First-principles data

1. SnAu4Ca (F-43m, no. 216): PET-OMat-S (machine-learned potential) frequency of the lowest Γ-point optical mode (negative values denote imaginary frequencies) -28.25 cm^-1